Simulation summary

an O vacancy with added NH near the interface of HfO2/SiO2 on Si(001) (model 2), 0.0 Å into the Si from interface 1, the upper (001) face of Si against SiO2 | HSE06 (remark: one site in one model; shallow levels aren't counted) | stable charge state throughout the Si band gap: 0.00 e
gas-phase reaction RuH(O)F3 + H2 → RuH2(O)F2 + HF | ωB97M-V//ωB97X-D3(BJ) (remark: this method missed its lab check on transition metals' reaction enthalpies; a species has a lower, rearranged form) | enthalpy change from reactants to products at 298 K: -55.3 kJ mol⁻¹ | molar Gibbs energy change on reaction at 100 °C and a pressure of 1 bar: -65.1 kJ mol⁻¹ | molar Gibbs energy change on reaction at 200 °C and a pressure of 1 bar: -67.5 kJ mol⁻¹ | molar Gibbs energy change on reaction at 300 °C and a pressure of 1 bar: -69.8 kJ mol⁻¹ | molar Gibbs energy change on reaction at 400 °C and a pressure of 1 bar: -72.0 kJ mol⁻¹
wurtzite aluminum nitride (P63mc), Y_Al-Hf_Al pair, charge 0, spin 1/2, about C1 symmetry | r2SCAN on HSE06 geometries | combined contribution of all aluminum atoms to the net spin magnetisation: 0.18 electrons | combined contribution of all hafnium atoms to the net spin magnetisation: 0.31 electrons | combined contribution of all nitrogen atoms to the net spin magnetisation: 0.30 electrons | combined contribution of all yttrium atoms to the net spin magnetisation: 0.21 electrons
monoclinic hafnia (P21/c), N_i-Ta_Hf pair, charge +1, spin 1/2, about C1 symmetry, nucleus: Ta with 7 O at 2.00 to 2.27 Å and 1 N at 2.10 Å, part of the defect, 2.1 Å from the atom with the most spin | HSE06 (remark: transition-metal guests' couplings missed their lab check; this charge is never the stable one; the isotropic part lacks core polarization; in a test radical the isotropic part was over 25% off the all-electron value) | tantalum-181 axial hyperfine constant (A∥ − a)/2: 1.72 MHz
vanadium disilicide (P6222), freestanding (0001) thin film (t = 1.05 nm), 5 atomic layers | PBEsol on rescaled r2SCAN geometries | DOS at E_F: 0.688 states/(eV atom)
OH-terminated anatase TiO2(001) (4.7 terminal OH nm⁻²), surface Ti atom (bonded to 5 O, and to N of the adsorbate; 1.4 Å below the adsorbate-free surface's top heavy atom) beside intact adsorbed HfCp(NMe2)3, coverage 0.78 per nm² | r2SCAN ΔSCF on r2SCAN+rVV10 geometries (remark: its lab check passed, but had no case like this; the real surface's full reconstruction is left out; at best metastable, as a reacted form is lower; less sure for a transition metal in a compound) | Ti 2p3/2 XPS shift due to initial-state effects, measured from the substrate's own peak: -0.22 eV
lone Sb ad-atom directly on GaN(10-10), with no layer in between | r2SCAN+rVV10 (remark: not checked against measurements) | E_ad, free-atom reference (negative for exothermic adsorption): -2.364 eV
•Si≡SiO2 dangling-bond center close to the interface between SiO2 and (110)-oriented Si0.75Ge0.25 biaxially strained to Si, 1.4 Å into the amorphous SiO2 from interface 1, total charge 0, reaction: Si-F + H2O → Si-OH + HF | r2SCAN+rVV10 + transition-state theory with a kT/h prefactor (remark: one path at one site in one model; an end point may not be fully relaxed; more than one step, with one saddle converged; the reactants have a lower arrangement; not checked against measurements) | order of magnitude, log10(k/s⁻¹), of the forward rate with zero-point vibrational energy correction at 125 °C: 7.2 | order of magnitude, log10(k/s⁻¹), of the forward rate with zero-point vibrational energy correction at 400 °C: 9.8
grain-boundary diffusion of C along the (11-22)[1-100] symmetric tilt boundary of hcp Ru | RPBE (remark: the same calculation in r2SCAN missed its lab check) | excess energy of C on a substitutional site over the most favorable C configuration there: 2.01 eV | interstitial C energy relative to the most stable C site there: 0.00 eV
fluorinated wurtzite ZnO(10-10) with 11.9 F/nm², ligand transfer F* + CH3COOH → CH3COO* + HF, which hands CH3COO to a top Zn atom (originally bonded to 4 F and 1 O), 1.34 nm² cell | transition-state theory on rev-vdW-DF2//r2SCAN+rVV10 (remark: r2SCAN+rVV10 missed its lab check on barriers; a lower path may exist; the products lie above the transition state; the surface is metastable, as it has a lower form) | log10 of the rate per vacant site in s⁻¹ for barrier crossing from the gas phase, 1 Torr and 250 °C: 4.3 | log10 of the rate per vacant site in s⁻¹ for barrier crossing from the gas phase, 1 Torr and 350 °C: 3.6 | log10 of the surface reaction rate constant in s⁻¹ at 150 °C, from the adsorbed state: 6.8 | log10 of the surface reaction rate constant in s⁻¹ at 250 °C, from the adsorbed state: 7.9 | log10 of the surface reaction rate constant in s⁻¹ at 350 °C, from the adsorbed state: 8.7
a single Pd adatom on bare TaC(100) | transition-state theory on rev-vdW-DF2 with r2SCAN+rVV10's prefactor (remark: the same calculation in r2SCAN+rVV10 missed its lab check on barriers) | rate constant k_hop(25 °C) per path, easiest direction: 420000 s⁻¹ | rate constant k_hop(100 °C) per path, easiest direction: 6.7e+06 s⁻¹ | rate constant k_hop(250 °C) per path, easiest direction: 1.6e+08 s⁻¹ | rate constant k_hop(400 °C) per path, easiest direction: 9.3e+08 s⁻¹
Ti2AlC (P63/mmc), Ca diffusion by exchange with a vacancy, on Al's site, paired with a vacancy of Al | optB86b-vdW on r2SCAN geometries (remark: the same calculation in r2SCAN missed its lab check; a structure wasn't relaxed in its final electronic state; diffusion in real samples may be far faster) | activation energy of diffusion with equilibrium vacancies, referenced to bulk Al: 3.79 eV
substitutional Si at the Ni site 4.3 Å below the Al-terminated NiAl(100) surface | BEEF-vdW on rescaled rev-vdW-DF2 geometries (remark: the same calculation in rev-vdW-DF2 missed its lab check on pure metals; the clean slab may be magnetic) | substitution energy ΔE_sub (Si source: solid Si, Ni sink: bulk ferromagnetic Ni): 2.19 eV
clean GaSb (110), reaction Sb(CH3)3(g) → Sb(CH3)2* + CH3* (dissociative adsorption; Sb(CH3)2 goes to the Sb atom and CH3 to the Ga atom) at two bonded surface atoms (bare Ga and bare Sb), 1.58 nm² cell | transition-state theory on HSE06-D3(BJ)//r2SCAN+rVV10 (remark: r2SCAN+rVV10 missed its lab check on barriers; a higher saddle may lie on the way) | log₁₀ of the rate of crossing the barrier from the gas, per free site, in s⁻¹, at p = 1 Torr and T = 400 °C: -4.3 | log₁₀ of the rate of crossing the barrier from the gas, per free site, in s⁻¹, at p = 1 Torr and T = 550 °C: -3.3 | log₁₀ of the rate of crossing the barrier from the gas, per free site, in s⁻¹, at p = 1 Torr and T = 700 °C: -2.5 | log10 of the surface reaction rate constant in s⁻¹, starting from the adsorbed state, at 400 °C: -1.7 | log10 of the surface reaction rate constant in s⁻¹, starting from the adsorbed state, at 550 °C: 1.1 | log10 of the surface reaction rate constant in s⁻¹, starting from the adsorbed state, at 700 °C: 3.0
fluorinated α-Al2O3(0001), with 10.2 F per nm², ligand transfer F* + SiCl3(CH3) → Cl* + SiFCl2(CH3), which hands Cl to a top Al atom (originally bonded to 2 O and 2 F), 1.37 nm² cell | RPBE//r2SCAN+rVV10 (remark: r2SCAN+rVV10 missed its lab check on barriers; a more strongly bound state lies off this path; the barrier may be largely the molecule's release from another site; the starting site has a lower form) | effective barrier including desorption, defined as the largest rise from any state to a later state: 1.00 eV
Pd_Si defect 2.8 Å beneath the Si/Ti-terminated (131) surface of C54 TiSi2, axes a < b < c | r2SCAN+rVV10 on rescaled rev-vdW-DF2 geometries (remark: the same calculation in rev-vdW-DF2 missed its lab check on pure metals) | substitution energy E_sub (Pd on the Si site, elemental solid reference states): 0.78 eV | segregation energy E_seg with respect to the same type of site at a depth of 4.6 Å (negative if this site is favoured): -0.48 eV
4L MoSe2 (AbA/BcB/CaC/AbA), sites lettered from the bottom, anions in capitals | rev-vdW-DF2 (remark: not checked against measurements; sensitive to the choice of valence shells) | interlayer binding energy per interface: 22.61 meV/Å^2
zirconium mononitride (Fm-3m), point defect Bi_Zr | r²SCAN | Bader charge on Bi: 1.52 e | magnetic moment on the Bi atom: 0 μ_B | V_rel: 8.7 Å^3 | closest Bi-N contact: 2.39 Å
aqueous cleavage of the Si-H bond of Si(OH)-H on an edge of a ten-atom cage cut from silicon and capped with H, as on a (100) face (a cluster model of silicon) by water (helped by NH3), 3 further explicit waters, etchant at 1 mol/L, associative path | B3LYP-D4/C-PCM (remark: this method missed its lab check; rough, as its top isn't a saddle) | Gibbs free energy increase at 25 °C between the two points that define the ωB97M-V barrier: 94.1 kJ mol⁻¹
bare MgO (100) substrate, surface O atom (bonded to 4 Mg, and to Si of the adsorbate; 0.3 Å above the adsorbate-free surface's top heavy atom) beside intact adsorbed SiH2I2, coverage 0.71 per nm² | PBEsol ΔSCF on r2SCAN+rVV10 geometries (remark: its lab check passed, but had no case like this) | O 1s binding energy (referenced to the vacuum level of the adsorbate-free surface, calibrated to one measured line): 535.72 eV | O 1s CLS relative to the substrate component: 1.68 eV
cleavage of SiH2Cl2* into SiHCl2* and H* on CoSi(100) with Co/Si termination and 1.9 preadsorbed EtCp per nm², 1.56 nm² cell | r2SCAN+rVV10//rev-vdW-DF2 (remark: not checked against measurements; it may split as it lands; the slab's lower magnetic state isn't used) | energy of reaction with all species adsorbed separately: 0.13 eV
amorphous phase of In-Ga-Zn-O with 3:1:1 cation stoichiometry, Ga atom (neighbours O at 1.82, 1.83 and 1.84 Å; H at 1.59 Å; nearest metal In at 2.84 Å; 1.59 Å from the defect) at an O vacancy holding one H (charge +1; as H on metal; the missing O was bonded to 2 In, 1 Ga and 1 Zn; nearest metals Ga at 1.8 Å, Zn at 2.3 Å, In at 2.6 Å, In at 2.9 Å and In at 3.1 Å) | LAK on r2SCAN geometries (remark: such values missed their lab check; a learned potential made the glass) | C_Q(⁷¹Ga): 16.4 MHz | η_Q: 0.35
gaseous RhH(CO)3, name: tricarbonylhydridorhodium | binary-encounter-Bethe (BEB) theory on G0W0 levels//ωB97X-D3(BJ) (remark: not checked against measurements) | peak total electron-impact ionisation cross-section: 15.6 Å² | incident electron energy at maximum ionization cross section: 86 eV
amorphous AlOF, ligand transfer F* + AlCl2(CH3) → Cl* + AlFCl(CH3), which hands Cl to a top Al atom (originally bonded to 4 F and 2 O), 1.39 nm² cell | ωB97M-V//r2SCAN+rVV10 (remark: r2SCAN+rVV10 missed its lab check on barriers; a lower path may exist; one site of one small amorphous model; the barrier may be largely the molecule's release from another site; the starting site has a lower form) | E(TS) − E(adsorbed state): 1.33 eV | apparent activation barrier relative to the separated reactants: -0.37 eV | energy barrier of the back reaction from the adsorbed products: 1.09 eV